Computed values

PBEsol predicts that Se substituting for P (next to 6 Hf and 3 Os) in HfOsP (P31m) (1 in 9) has a substitutional energy of 1.9 eV.

PBEsol predicts that a neutral Sb-on-Ti antisite in Zr3TiSb2As2 (P3m1) (32-atom cell, from the pure elements) has a formation enthalpy of 3.6 eV.

PBEsol predicts that a (10-10) film of Y6MnSn2 (about 14 Å thick (on the ordered crystal's own axes)) has a N(E) within ~0.2 eV of EF of 0.924 states/eV per atom and a maximum local spin moment of 2.511 Bohr magnetons.

r2SCAN+D4 gives a substitutional Se impurity at the In site in GaInO4Zn (R3m) (substituted fraction x = 1/4) a calculated maximum gap around the Fermi energy of 1.972 eV and a calculated energy separation between the highest filled and lowest empty states of 0.000 eV. In experiments on undoped GaInO4Zn (phase not stated), the band gap is 3.4 eV.

r2SCAN gives a neutral S-on-Se antisite in Ag2HgGeS2Se2 (C2) (32-atom cell, from the pure elements) a formation enthalpy of -0.1 eV.

PBEsol predicts that a substitutional Cd impurity at the Pb site (site 1 of 4) in Pb4S6SeSn3 (Cm) (substituted fraction x = 1/12) has a calculated maximum gap around the Fermi energy of 0.201 eV and a calculated energy separation between the highest filled and lowest empty states of 0.201 eV.

SevenNet-0 (machine-learned potential) predicts that V substituting for Pd in PdSe2 (Pa-3) (1 in 8) has a substitutional energy of -0.9 eV.

optPBE-vdW gives a neutral C antisite on the Ni site in AgCCa2Ni (P4/mmm) (supercell of 30 atoms) a N(E) within ~0.4 eV of EF of 0.444 states/eV per atom.

HISS predicts that Ag substituting for Ti in delta′-Ti2N (I41/amd) (1 in 20) has a N(E) within ~0.4 eV of EF of 0.309 states/eV per atom.

HSE06 predicts that the In2Pd3Zn(101) surface (P4/mmm) (12.0 Å thick) has a N(E) within ~0.2 eV of EF of 0.284 states/eV per atom.

GW (G0W0@r2SCAN) predicts that a substitutional Ca impurity at the Zn site in TeZn (substituted fraction x = 1/16) has a calculated maximum gap around the Fermi energy of 2.328 eV and a calculated energy separation between the highest filled and lowest empty states of 2.328 eV. In the lab, undoped TeZn (F-43m) shows a band gap of 2.26 eV (298 K).

LDA predicts that a neutral Ag vacancy (site 2 of 2) in AgPS4 (P-1) (36-atom cell, from the pure elements) (remark: doubtful: it includes the strain energy of another functional's geometry) has a formation enthalpy of 1.5 eV.

r2SCAN+D3(BJ) gives Se4Sn2Te2Zr (Cm) a N(E) within ~0.4 eV of EF of 0.233 states/eV per atom.

r2SCAN gives a substitutional Sn impurity at the Ti site in Ba3O6Ti2 (I4/mmm) (substituted fraction x = 1/6) (remark: doubtful: the average over energy may be far from the value at the Fermi level itself, and can even change the other way) a N(E) within ~0.4 eV of EF of 0.342 states/eV per atom.

r2SCAN predicts that the (001) surface of PoSe3 (Im-3m) (11.7 Å film) (remark: doubtful: the k-mesh, or the interpolation on it, may be too coarse) has a workfunction of 5.1 eV.

HSE06 gives a neutral Li-on-Hf antisite in Cs2Li2HfSe4 (C222) (36-atom cell) an average nearest-neighbor outward relaxation at the defect site of -0.025 Å and a largest displacement of a host atom of 0.385 Å.

r2SCAN gives the Si4TiZr(100) surface (Pmma) (7.2 Å thick) a N(E) within ~0.2 eV of EF of 0.386 states/eV per atom.

LDA gives a substitutional Sb impurity at the P site in CdP2Si (I-42d) (substituted fraction x = 1/16) (remark: doubtful: it includes the strain energy of another functional's geometry) a substitutional energy of 1.0 eV.

HSE06 predicts that B2Fe2Gd (I4/mmm) (remark: doubtful: it includes the strain energy of another functional's geometry) has an enthalpy of formation of 0.0 eV atom⁻¹.

optB86b-vdW+U gives the (001) surface of Ba2NiN2 (I4/mmm) (18.9 Å film) a net magnetic moment μ of 0.4 Bohr magnetons per atom.

HSE06 predicts that a neutral Cu antisite on the Ge site in Cu5Ge (C2/m) (Cu-rich case, periodic cell with 36 atoms) (remark: doubtful: it includes the strain energy of another functional's geometry) has a formation enthalpy of 0.0 eV.

PBEsol predicts that VAl2B2O7 (R32) has a maximum local spin moment of 2.334 Bohr magnetons.

BEEF-vdW gives Ba2CoO6Re (Fm-3m) (remark: not the ground state) a maximum local spin moment of 2.294 Bohr magnetons.

PET-MAD-S 1.6 (machine-learned potential) predicts that IrPtZr4 (P4/mcc) has a bulk modulus K of 127 GPa.

GW (G0W0@r2SCAN) gives B3Ga2N5 (Cm) a calculated maximum gap around the Fermi energy of 4.090 eV and a calculated energy separation between the highest filled and lowest empty states of 4.090 eV.

r2SCAN predicts that the Ba2GaPt(11-20) surface (R3m) (9.0 Å thick) has a workfunction of 2.5 eV.

BLYP gives the Ag2Co3Cu2(100) surface (I4mm) (4.0 Å thick) a N(E) within ~0.2 eV of EF of 0.877 states/eV per atom, a spin polarization near EF of -62.07 % and a maximum local spin moment of 1.890 Bohr magnetons.

rVV10 gives a substitutional As impurity at the S site (site 2 of 3) in S3SeSi2 (Cm) (substituted fraction x = 1/24) a substitutional energy of 2.1 eV.

BEEF-vdW predicts that the AgAuPdSn(110) surface (F-43m) (4.6 Å thick) (remark: doubtful) has a N(E) within ~0.2 eV of EF of 0.454 states/eV per atom.

PBEsol gives a substitutional Si impurity at the Al site in AlFeLa2O6 (C2/m) (substituted fraction x = 1/4) (remark: not the ground state) a substitutional energy of 0.4 eV.

HSE06+D3(BJ) predicts that a neutral Zr vacancy (site 1 of 2) in ZrSe2 (P63/mmc) (36-atom cell) has a calculated maximum gap around the Fermi energy of 0.641 eV and a calculated energy separation between the highest filled and lowest empty states of 0.641 eV. When undoped ZrSe2 (1T, P-3m1) is measured, the band gap is 1.1 eV.

HISS predicts that In2PSb (I-42d) has a calculated band gap of 1.0 eV.